Simulation summary

Q: What does HSE06+rVV10 on r²SCAN+rVV10 geometries give for Ca single atom on pristine 1H-phase WS<sub>2</sub> monolayer, free-standing (remark: the same calculation in r2SCAN+rVV10 missed its lab check)?
A: The binding energy at the most stable site, relative to the free atom (positive = bound) is 0.96 eV and the penetration transition-state energy vs. free atom is 6.27 eV.

Task: estimate the RPBE on r²SCAN+rVV10 geometries result for one Zn atom on free-standing monolayer h-BN with a four-atom hole (one N and its three neighbours) whose 6 rim atoms are replaced by O (remark: the same calculation in r2SCAN+rVV10 missed its lab check).
Answer: binding energy at the most stable site, relative to the free atom (positive = bound) -0.13 eV, penetration transition-state energy vs. free atom 1.99 eV, most favourable site energy, adatom on the perfect sheet taken as zero 0.03 eV and energy of the penetration transition state referenced to the adatom on the pristine sheet 1.89 eV

Q: What does HSE06+rVV10 on r²SCAN+rVV10 geometries give for Ta single atom + V_S(top) in free-standing 1T-TiS<sub>2</sub> monolayer (remark: the same calculation in r2SCAN+rVV10 missed its lab check; the atom pulls one of the sheet's from its place)?
A: The binding energy at the most stable site, relative to the free atom (positive = bound) is 6.77 eV, the penetration transition-state energy vs. free atom is -5.14 eV, the most favourable site energy, adatom on the perfect sheet taken as zero is -0.64 eV and the energy of the penetration transition state referenced to the adatom on the pristine sheet is 0.99 eV.

Q: What does RPBE on rescaled r²SCAN geometries give for the Cu-H pair (Cu on Al's site and interstitial H) in Al (aluminum) (Fm-3m) (108-site supercell, 1.80 Å apart, sharing no host neighbours, H beside 3 Al) (remark: not checked against measurements; takes r2SCAN's k-mesh correction, which is too large for this functional)?
A: The E<sub>bind</sub> (> 0 attractive, < 0 repulsive) is 0.039 eV.

Q: What does RPBE on r²SCAN+rVV10 geometries give for single Ta atom on free-standing monolayer 1H-WS<sub>2</sub> with one S of the top layer substituted by O (remark: the same calculation in r2SCAN+rVV10 missed its lab check; a lower state that displaces an atom of the sheet isn't counted)?
A: The binding energy at the most stable site, relative to the free atom (positive = bound) is 2.66 eV and the most favourable site energy, adatom on the perfect sheet taken as zero is -1.11 eV.

Q: What does HSE06+rVV10 on r²SCAN+rVV10 geometries give for a single Ag atom on free-standing graphene with a divacancy whose rim is decorated with one H on each of its 4 atoms (remark: the same calculation in r2SCAN+rVV10 missed its lab check)?
A: The binding energy at the most stable site, relative to the free atom (positive = bound) is 0.31 eV, the penetration transition-state energy vs. free atom is 2.25 eV, the most favourable site energy, adatom on the perfect sheet taken as zero is -0.14 eV and the energy of the penetration transition state referenced to the adatom on the pristine sheet is 2.43 eV.

Q: What does HSE06+rVV10 on r²SCAN+rVV10 geometries give for Fe single atom on pristine 1H-phase MoS<sub>2</sub> monolayer, free-standing (remark: the same calculation in r2SCAN+rVV10 missed its lab check)?
A: The binding energy at the most stable site, relative to the free atom (positive = bound) is 1.04 eV and the penetration transition-state energy vs. free atom is 1.13 eV.

Q: What does RPBE on r²SCAN+rVV10 geometries give for one titanium atom on free-standing monolayer 1H-WSe<sub>2</sub> with a vacancy of one tungsten and three of its selenium neighbours (cut from the upper face) (remark: the same calculation in r2SCAN+rVV10 missed its lab check)?
A: The binding energy at the most stable site, relative to the free atom (positive = bound) is 6.39 eV, the penetration transition-state energy vs. free atom is -6.37 eV, the most favourable site energy, adatom on the perfect sheet taken as zero is -5.21 eV and the energy of the penetration transition state referenced to the adatom on the pristine sheet is -5.19 eV.

Task: estimate the HSE06+rVV10 on r²SCAN+rVV10 geometries result for a single Al atom adsorbed on unsupported monolayer h-BN with an O-substituted B vacancy (3 rim sites occupied by O) (remark: the same calculation in r2SCAN+rVV10 missed its lab check).
Answer: binding energy at the most stable site, relative to the free atom (positive = bound) 0.44 eV, penetration transition-state energy vs. free atom 1.02 eV, most favourable site energy, adatom on the perfect sheet taken as zero -0.12 eV and energy of the penetration transition state referenced to the adatom on the pristine sheet 1.34 eV

Task: estimate the DFT-r2SCAN result for the Al-Ti pair (Al on Cu's site and Ti on Cu's site) in Cu (Fm-3m) (108-site supercell, 2.72 Å apart, on lattice sites 2.53 Å apart, sharing 4 host neighbours) (remark: this method missed its lab check on indium's pairs in Cu and Ag).
Answer: E<sub>bind</sub> (> 0 attractive, < 0 repulsive) -0.126 eV

Q: What does r²SCAN+rVV10 give for one Hf atom on substrate-free monolayer 1H-WS<sub>2</sub> with one vacant W site (remark: this method missed its lab check)?
A: The binding energy at the most stable site, relative to the free atom (positive = bound) is 14.15 eV, the adsorption energy at the most stable site relative to bulk Hf, negative if more stable than the bulk is -7.46 eV and the most favourable site energy, adatom on the perfect sheet taken as zero is -11.98 eV.

Q: What does RPBE on r²SCAN+rVV10 geometries give for Ta single atom + V_Se(top) in free-standing 1T-HfSe<sub>2</sub> monolayer (remark: the same calculation in r2SCAN+rVV10 missed its lab check)?
A: The binding energy at the most stable site, relative to the free atom (positive = bound) is 4.80 eV and the most favourable site energy, adatom on the perfect sheet taken as zero is -0.41 eV.

Q: What does rev-vdW-DF2 on r²SCAN+rVV10 geometries give for one titanium atom on free-standing monolayer 1H-MoS<sub>2</sub> with a vacancy of one molybdenum and three of its sulfur neighbours (cut from the upper face) (remark: the same calculation in r2SCAN+rVV10 missed its lab check)?
A: The binding energy at the most stable site, relative to the free atom (positive = bound) is 7.32 eV and the most favourable site energy, adatom on the perfect sheet taken as zero is -4.61 eV.

Task: estimate the RPBE on r²SCAN+rVV10 geometries result for Re (single atom) / free-standing pristine hexagonal SiO<sub>2</sub> bilayer (remark: the same calculation in r2SCAN+rVV10 missed its lab check; a second code binds it more weakly).
Answer: binding energy at the most stable site, relative to the free atom (positive = bound) -0.13 eV and penetration transition-state energy vs. free atom 2.25 eV

Task: estimate the HSE06+rVV10 on r²SCAN+rVV10 geometries result for one Pb atom on substrate-free monolayer 1H-MoS<sub>2</sub> with one vacant Mo site (remark: the same calculation in r2SCAN+rVV10 missed its lab check).
Answer: binding energy at the most stable site, relative to the free atom (positive = bound) 4.56 eV, penetration transition-state energy vs. free atom -3.52 eV, most favourable site energy, adatom on the perfect sheet taken as zero -3.45 eV and energy of the penetration transition state referenced to the adatom on the pristine sheet -2.41 eV

Q: What does RPBE on r²SCAN+rVV10 geometries give for single V adatom on a free-standing pristine 1T-HfS<sub>2</sub> monolayer (remark: the same calculation in r2SCAN+rVV10 missed its lab check; may not be converged)?
A: The binding energy at the most stable site, relative to the free atom (positive = bound) is 3.23 eV.

Q: What does RPBE on r²SCAN+rVV10 geometries give for one K atom on free-standing monolayer h-BN with a 21.8° tilt boundary of pentagons and heptagons, with N-N bonds (remark: the same calculation in r2SCAN+rVV10 missed its lab check)?
A: The binding energy at the most stable site, relative to the free atom (positive = bound) is 0.13 eV, the penetration transition-state energy vs. free atom is 6.88 eV, the most favourable site energy, adatom on the perfect sheet taken as zero is -0.21 eV and the energy of the penetration transition state referenced to the adatom on the pristine sheet is 6.80 eV.

Q: What does HSE06+rVV10 on r²SCAN+rVV10 geometries give for one tantalum atom on an unsupported GaS monolayer with one sulfur vacancy on the upper side (remark: the same calculation in r2SCAN+rVV10 missed its lab check)?
A: The binding energy at the most stable site, relative to the free atom (positive = bound) is 6.36 eV and the most favourable site energy, adatom on the perfect sheet taken as zero is -3.61 eV.

Q: What does rev-vdW-DF2 on r²SCAN+rVV10 geometries give for one Ni atom on suspended single-layer 1H-WSe<sub>2</sub> with two adjacent Se2 double vacancies, each an empty column (remark: the same calculation in r2SCAN+rVV10 missed its lab check)?
A: The binding energy at the most stable site, relative to the free atom (positive = bound) is 4.32 eV, the penetration transition-state energy vs. free atom is -3.32 eV, the most favourable site energy, adatom on the perfect sheet taken as zero is -1.54 eV and the energy of the penetration transition state referenced to the adatom on the pristine sheet is -0.54 eV.

Q: What does rev-vdW-DF2 on r²SCAN+rVV10 geometries give for one Mo atom on free-standing monolayer 1H-MoSe2 with a vacancy of one Mo and three of its Se neighbours (cut from the upper face) (remark: the same calculation in r2SCAN+rVV10 missed its lab check)?
A: The binding energy at the most stable site, relative to the free atom (positive = bound) is 7.13 eV and the most favourable site energy, adatom on the perfect sheet taken as zero is -6.02 eV.

Q: What does rev-vdW-DF2 on r²SCAN+rVV10 geometries give for one Au atom on free-standing graphene with a six-atom hole (one ring) whose 6 rim atoms each carry one F (remark: the same calculation in r2SCAN+rVV10 missed its lab check; a lower state that displaces an atom of the sheet isn't counted)?
A: The binding energy at the most stable site, relative to the free atom (positive = bound) is 0.42 eV and the most favourable site energy, adatom on the perfect sheet taken as zero is -0.04 eV.

Q: What does r²SCAN+rVV10 give for one Cr atom on free-standing monolayer 1H-MoSe2 with one Se vacancy in the upper face (remark: this method missed its lab check)?
A: The binding energy at the most stable site, relative to the free atom (positive = bound) is 2.92 eV, the penetration transition-state energy vs. free atom is 0.14 eV, the adsorption energy at the most stable site relative to bulk Cr, negative if more stable than the bulk is 0.83 eV, the formation energy of the pass-through transition state, referenced to bulk Cr is 3.89 eV, the most favourable site energy, adatom on the perfect sheet taken as zero is -1.77 eV and the energy of the penetration transition state referenced to the adatom on the pristine sheet is 1.29 eV.

Task: estimate the rev-vdW-DF2 on r²SCAN+rVV10 geometries result for one Re atom on substrate-free monolayer 1H-WS<sub>2</sub> with one vacant W site (remark: the same calculation in r2SCAN+rVV10 missed its lab check; a second code binds it more weakly).
Answer: binding energy at the most stable site, relative to the free atom (positive = bound) 12.65 eV

Task: estimate the RPBE on r²SCAN+rVV10 geometries result for one Zn atom on free-standing monolayer 1H-WS2 with a vacancy of one W and three of its S neighbours (cut from the upper face) (remark: the same calculation in r2SCAN+rVV10 missed its lab check).
Answer: binding energy at the most stable site, relative to the free atom (positive = bound) 0.69 eV, penetration transition-state energy vs. free atom -0.55 eV, most favourable site energy, adatom on the perfect sheet taken as zero -0.82 eV and energy of the penetration transition state referenced to the adatom on the pristine sheet -0.67 eV

Q: What does RPBE on r²SCAN+rVV10 geometries give for single Pt adatom on free-standing pristine graphene (remark: the same calculation in r2SCAN+rVV10 missed its lab check)?
A: The binding energy at the most stable site, relative to the free atom (positive = bound) is 1.09 eV and the penetration transition-state energy vs. free atom is 7.33 eV.

Task: estimate the RPBE on r²SCAN+rVV10 geometries result for Ta single atom on pristine InSe monolayer, free-standing (remark: the same calculation in r2SCAN+rVV10 missed its lab check; the atom pulls one of the sheet's from its place; a lower state that displaces an atom of the sheet isn't counted).
Answer: binding energy at the most stable site, relative to the free atom (positive = bound) 4.30 eV

Q: What does rev-vdW-DF2 on r²SCAN+rVV10 geometries give for one Ca atom on free-standing monolayer 1H-MoS2 with two neighbouring empty S columns (remark: the same calculation in r2SCAN+rVV10 missed its lab check; a lower state that displaces an atom of the sheet isn't counted)?
A: The binding energy at the most stable site, relative to the free atom (positive = bound) is 3.85 eV and the most favourable site energy, adatom on the perfect sheet taken as zero is -2.50 eV.

Task: estimate the HSE06+rVV10 on r²SCAN+rVV10 geometries result for single Ta adatom on a free-standing pristine 1T-HfS<sub>2</sub> monolayer (remark: the same calculation in r2SCAN+rVV10 missed its lab check; may not be converged).
Answer: binding energy at the most stable site, relative to the free atom (positive = bound) 5.09 eV and penetration transition-state energy vs. free atom -2.24 eV

Task: estimate the rev-vdW-DF2 on r²SCAN+rVV10 geometries result for single K atom on free-standing graphene with a six-atom vacancy (one ring removed) whose 6 edge atoms are each terminated by one H (remark: the same calculation in r2SCAN+rVV10 missed its lab check).
Answer: binding energy at the most stable site, relative to the free atom (positive = bound) 1.19 eV, penetration transition-state energy vs. free atom 0.56 eV, most favourable site energy, adatom on the perfect sheet taken as zero 0.06 eV and energy of the penetration transition state referenced to the adatom on the pristine sheet 1.81 eV

Q: What does r²SCAN+rVV10 give for single Ir adatom on a free-standing pristine 1T-ZrS<sub>2</sub> monolayer (remark: this method missed its lab check)?
A: The binding energy at the most stable site, relative to the free atom (positive = bound) is 5.26 eV and the adsorption energy at the most stable site relative to bulk Ir, negative if more stable than the bulk is 2.33 eV.

Task: estimate the rev-vdW-DF2 on r²SCAN+rVV10 geometries result for one Ir atom on free-standing graphene with a divacancy whose 4 rim atoms are alternately substituted by N and O (remark: the same calculation in r2SCAN+rVV10 missed its lab check).
Answer: binding energy at the most stable site, relative to the free atom (positive = bound) 4.81 eV and most favourable site energy, adatom on the perfect sheet taken as zero -3.30 eV

Task: estimate the r²SCAN+rVV10 result for one Hf atom on suspended single-layer 1H-MoS<sub>2</sub> with two vertically aligned S vacancies, one per face (remark: this method missed its lab check).
Answer: binding energy at the most stable site, relative to the free atom (positive = bound) 6.41 eV, penetration transition-state energy vs. free atom -2.47 eV, adsorption energy at the most stable site relative to bulk Hf, negative if more stable than the bulk 0.28 eV, formation energy of the pass-through transition state, referenced to bulk Hf 4.21 eV, most favourable site energy, adatom on the perfect sheet taken as zero -3.61 eV and energy of the penetration transition state referenced to the adatom on the pristine sheet 0.32 eV